Computed values

HSE06 run on α-aluminum oxide, pair made of N incorporated on the O sublattice and an O vacancy, charge +2, spin 1/2, about C1 symmetry, nucleus: O with 4 Al at 1.83 to 2.02 Å, 2.6 Å from the atom with the most spin finished: a_iso(¹⁷O) = -11.8 MHz, ¹⁷O anisotropic hfi parameter (A∥ − a)/2 = -5.93 MHz, ¹⁷O quadrupole coupling constant = 2.51 MHz, electric field gradient asymmetry parameter = 0.57, ∫(ρ↑ − ρ↓) dV over the atom's Voronoi cell = 0.032 electrons, net s-electron spin within the atom's projector augmented-wave sphere = 0.002 electrons
r2SCAN run on amorphous multicomponent oxide with In, Ga and Zn cations in a mole ratio of 1:3:2, O atom (neighbours Ga at 1.83 Å (which has 4 O), Zn at 1.91 Å (4 O), In at 2.16 Å (5 O); 2.75 Å from the defect) at an O vacancy holding two H (charge +1; as two H on metals; the missing O was bonded to 1 In, 1 Ga and 2 Zn; nearest metals Ga at 1.7 Å, Zn at 1.9 Å, Zn at 2.3 Å, In at 2.8 Å and Zn at 3.5 Å) (remark: a learned potential made the glass; this form is never the stable one in HSE06) finished: s-channel spin population in the atom's projector augmented-wave sphere = 0.001 electrons, p component of the local spin magnetization in the PAW sphere = 0.020 electrons
ωB97M-V//ωB97X-D3(BJ) run on gas-phase dissociative ionization e⁻ + SnH(NMe2) → Sn(NMe2) + H⁺ + 2 e⁻ (remark: not checked against measurements) finished: thermochemical threshold E_th(0 K) = 16.18 eV
transition-state theory on optB88-vdW//r²SCAN+rVV10 run on Cu(111) (clean surface), pyridine adsorbed, in-plane cell area 0.88 nm², pressure of the gas 10 Pa (remark: not checked against measurements) finished: log10 of the equilibrium fractional coverage of the molecular (non-dissociated) precursor state at 250 °C, ignoring its reactions = -5.0
r²SCAN+rVV10 run on (101)-oriented alpha-cristobalite SiO2 with 4.9 Q3 Si-OH surface sites per nm², band of the bend of OH bonded to Si (the highest in wavenumber of 3 such; one mode per cell) at the reacting site after the step O-H* + Hf(OMe)4 → O-Hf(OMe)3* + MeOH, cell covering 1.6 square nanometres (remark: not checked against measurements; the product may have lower forms) finished: out-of-plane IR intensity per cell = 0.3 km/mol
rev-vdW-DF2//r²SCAN+rVV10 run on W(110) (clean surface), reaction HfCl4 → HfCl3* + Cl* at a full inhibitor layer of butyltrihydroxysilane (bound by Si(nBu)(OH)3 → SiC4H11O3* + ½ H2; 5.4 per nm²), cell footprint 1.48 nm² (remark: not checked against measurements; the inhibitors move aside, over an unknown barrier; the top may be a constrained point on the way into the layer) finished: transition-state energy referenced to the reactants at infinite separation = 3.20 eV, ΔE‡ shift of the TS level by the inhibitor (inhibited − uninhibited, best site on each) = 5.82 eV
HSE06 run on β-silicon nitride, Ge incorporated on the N sublattice, charge +2, spin 1/2, on the N site with 3 Si at a mean 1.73 Å, about C1 symmetry, nucleus: N with 3 Si at 1.70 to 1.75 Å, 2.83 Å from the atom with the most spin (remark: this charge is never the stable one) finished: ¹⁴N A-tensor eigenvalue of smallest magnitude = 9.61 MHz, nitrogen-14 hyperfine interaction tensor eigenvalue with the middle absolute value = 9.83 MHz, ¹⁴N HFC tensor principal value of greatest magnitude = 26.6 MHz, part of the ¹⁴N hyperfine constant a_iso due to core-electron spin polarization = -5.40 MHz
r2SCAN run on single Cl-for-O substitution in an amorphous InGaZnO4 model obtained by cooling at 3 K ps⁻¹, O site, original bond lengths 1.84 Å (Ga), 2.06 Å (In), 2.12 Å (In), Fermi energy at the CBM, relative to ½Cl2 and ½O2 (remark: a learned potential made the glass; not checked against measurements; one site in one model) finished: charged-state formation energy (q = +1) = 2.09 eV
PBEsol run on polar orthorhombic ZrO2 (space group Pca2₁), (011) film, ε_xx = ε_yy = 0% (remark: not checked against measurements) finished: average clamped static dielectric constant = 26.3, static relative permittivity ε_r along the film normal at constant strain = 28.2, orientationally averaged ε_∞ = 5.52, static relative permittivity ε_r along the long axis a at constant strain = 22.6, static dielectric constant along b at fixed strain = 29.0, polar-axis (c) static dielectric constant, strain-clamped = 27.4
r²SCAN on HSE06 geometries run on monoclinic hafnia in P2_1/c, no. 14, Ta interstitial, charge -2, spin 1/2, about C1 symmetry, nucleus: Hf with 7 O at 2.04 to 2.28 Å, 3.5 Å from the atom with the most spin (remark: this charge is never the stable one) finished: ∫(ρ↑ − ρ↓) dV over the atom's Voronoi cell = 0.022 electrons
transition-state theory on r²SCAN+rVV10 run on Ru(0001) (clean surface), reaction Hf(OtBu)4 → Hf(OtBu)3* + OtBu* (Hf(OtBu)4 = tetrakis(tert-butoxo)hafnium) at a full inhibitor layer of aniline (bound by aniline → C6H6N* + ½ H2; 1.9 per nm²), in-plane cell area 1.57 nm², pressure of the gas 10 Pa (remark: not checked against measurements; with estimated vibrations) finished: log10 of the forward prefactor in s⁻¹ at 250 °C, with the adsorbed state as the initial state = 13.1, log10 of the surface reaction rate constant relative to the adsorbed state, k in s⁻¹, T = 250 °C = 6.3
ωB97M-V//ωB97X-D3(BJ) run on gaseous GaH(NMe3), name: hydrido(trimethylamine)gallium finished: lowest-energy spin multiplicity = 1
optB88-vdW//rev-vdW-DF2 run on reaction ZrI2* → ZrI* + I* on Si-terminated ZrSi2(021) (axes c < a < b) (remark: this method puts whole depositions too far uphill) finished: reaction energy E_rxn, non-interacting separate adsorbates = 0.06 eV
B2GP-PLYP-D3(BJ)//ωB97X-D3(BJ) run on electron-impact cracking of SbHBr2 gas to SbHBr⁺ + Br + 2e⁻ (remark: not checked against measurements) finished: thermochemical threshold E_th(0 K) = 10.99 eV
DLPNO-CCSD(T)/CBS//B3LYP-D4 plus ωB97M-V/SMD solvation run on H3PO4-mediated Si–O bond scission in the SiO2 model cluster Si(OSiH3)F2-OSiH3 in water, 3 additional explicit water molecules, 1 M etchant, associative mechanism (remark: this method missed its lab check) finished: effective activation Gibbs energy at 25 °C (maximum rise above the lowest preceding minimum, reactants included) = 71.8 kJ mol⁻¹, log10 of the per-bond transition state theory rate in s⁻¹ at 25 °C in 1 M etchant = 0.2
r2SCAN run on tetragonal (P42/nmc) ZrO2 with Gd on 12.5% of the cation sites and Nb on 12.5% of the cation sites, stress-free, one quasi-random Zr24Gd4Nb4O64 cell (remark: the same calculation in r2SCAN+rVV10 missed its lab check) finished: energy relative to the polar orthorhombic Pca2_1 phase = -29.4 meV per formula unit
PBEsol (partly with r²SCAN force constants) + T-matrix and Boltzmann transport run on 2H-aluminum nitride, B incorporated on the Al sublattice, neutral defects, 1 × 10²⁰ cm⁻³, directionally averaged (remark: the same calculation in r2SCAN missed its lab check) finished: lattice thermal conductivity suppression (1 − κ_L/κ_L,0) at 300 K = 25 %, extra thermal resistivity at T = 300 K = 1.1 m K/kW
ωB97X-D3(BJ) run on gaseous Si(NMe2)3(OH)⁺, doublet, cation of: tris(dimethylamino)(hydroxy)silane finished: maximum bond angle θ(N-Si-O) = 121 deg
r²SCAN on PBEsol geometries run on vanadium disilicide in P6_222, no. 180, randomly distributed V vacancies, defect-to-lattice-site ratio 5.8:100, corresponding to 17% of the vanadium positions finished: rough proportion of the projected density of states (PDOS) at the Fermi energy due to vanadium = 85 %, rough proportion of the projected density of states (PDOS) at the Fermi energy due to silicon = 15 %
B2GP-PLYP-D3(BJ)//ωB97X-D3(BJ) run on formation of the TaCl3(OAc)⁺/Cl⁻ ion pair in electron collisions with free TaCl4(OAc) molecules (remark: not checked against measurements) finished: thermochemical threshold E_th(0 K) = 7.07 eV
PBE0-D3(BJ) run on gas-phase reaction SiBr2 → SiBr + Br finished: reaction enthalpy at 298 K = 358.7 kJ mol⁻¹, molar reaction entropy at 298 K, 1 bar = 117 J/(mol K)
ωB97M-V/C-PCM//B3LYP-D4 run on aqueous-phase reaction of HF, aided by H3O⁺, with the silicon nitride model compound Si(NH2)2(OH)-NH2 to break the Si–N bond, 3 additional explicit water molecules, 1 M preassociated etchant, alternative associative pathway, not the lowest path found (remark: this method missed its lab check; ωB97M-V's Si-N barriers are far below those from measured etch rates) finished: effective activation Gibbs energy at 25 °C (maximum rise above the lowest preceding minimum, reactants included) = 63.1 kJ mol⁻¹
LAK on r²SCAN geometries run on GaAs (F-43m) at a substitutional Zn doping level of 6.9×10²⁰ cm⁻³ (Ga-site dopant fraction x = 3.12%), periodic neutral impurities, r2SCAN lattice of the undoped host, spin-orbit coupling neglected (remark: not checked against measurements) finished: dopant scattering strength for holes 0.27 eV from the band edge at scattering vector 0.55 Å⁻¹, as rms matrix element times cell volume = 46 eV Å³
PBE0-D3(BJ)//ωB97X-D3(BJ) run on the gas-phase dissociative ionization e⁻ + CuH2 → CuH⁺ + H + 2 e⁻ (remark: not checked against measurements) finished: thermochemical threshold E_th(0 K) = 10.69 eV
r2SCAN run on amorphous multicomponent oxide with In, Ga and Zn cations in a mole ratio of 2:1:1, Zn atom (bonded to 4 O; 3.34 Å from the defect) at an O vacancy (charge +2; the missing O was bonded to 1 In, 2 Ga and 1 Zn; nearest metals Ga at 2.1 Å, Ga at 2.2 Å, In at 2.7 Å, Ga at 3.0 Å and Zn at 3.1 Å) (remark: not checked against measurements; a learned potential made the glass; includes a lasting rearrangement of the glass; without the cell's charged background, about 0.2 eV higher per unit of positive charge; with the core hole its sign may differ) finished: Zn 1s XPS binding energy shift (initial-state approximation) referenced to the mean of all Zn sites in the defect-free film = -0.39 eV, Zn 1s BE shift (initial state only, same atom, defective minus pristine) = 0.07 eV
optB88-vdW//rev-vdW-DF2 run on dissociation of adsorbed CH3CH2CH2 into CH3CH2CH* and H* on Al-terminated θ-CuAl2(001) (remark: the same calculation in rev-vdW-DF2 missed its lab check) finished: E_a from the adsorbed reactant = 1.51 eV
HSE06 on r²SCAN+rVV10 geometries run on bismuth-doped HfO2, monoclinic P21/c polymorph, 12.5% cation-site substitution, 3.12% of O sites vacant as compensation, zero external stress, random alloy modelled by one Hf28Bi4O62 SQS (remark: not checked against measurements) finished: energy relative to the polar orthorhombic Pca2_1 phase = -42.2 meV per formula unit
CCSD(T)//PBE0-D3(BJ) run on gas-phase reaction Co(allyl)(CO)3 → Co(CO)3 + allyl (remark: not checked against measurements; a large T1 diagnostic; the program warned about an electronic state) finished: DH_298 (bond dissociation enthalpy) = 279.3 kJ mol⁻¹
RPBE ΔSCF on r²SCAN+rVV10 geometries run on bare, unpassivated NiSi(010) (space group No. 62, Pnma setting, b shortest), C atom (bonded to O and Co, and to Ni of the surface) of intact adsorbed Co(CO)3(NO), at a coverage of 0.89/nm² (remark: its lab check passed, but had no case like this; the thin slab distorts; the surface is metastable, as it has a lower form; partly dissociated, with a bond stretched by over 18%; a bond of the surface opens) finished: binding energy E_b of the carbon 1s level with respect to the Fermi energy after calibration to one experimental line = 285.80 eV
HSE06 on r²SCAN geometries run on InAs (F-43m) at a substitutional Ge doping level of 6.6×10²⁰ cm⁻³ (As-site dopant fraction x = 3.7%), ordered neutral dopants, r2SCAN+rVV10 lattice parameters of the pristine host, spin-orbit coupling neglected (remark: not checked against measurements) finished: E_V − E_F = 0.214 eV, E_CBM − E_F = 0.519 eV
r²SCAN with HSE06 band edges run on tetragonal perovskite PTO, F interstitial, under the most favourable growth conditions for the dopant, Δμ_F = -3.05 eV relative to the elemental phase (remark: a lower state may be missing; not converged with the cell's size; not checked against measurements) finished: energy of formation for net charge +2 with the electron chemical potential at the VBM = 1.90 eV
PBE0-D3(BJ) run on gaseous B(NH2)2(NMe2) finished: permanent electric dipole moment = 0.40 D, highest occupied molecular orbital eigenvalue, ε_HOMO = -5.91 eV, calculated H-L gap = 5.67 eV, zero point energy = 369.3 kJ mol⁻¹, standard entropy S° at 298 K = 366 J/(mol K), harmonic wavenumber of the strongest infrared band = 1633 cm⁻¹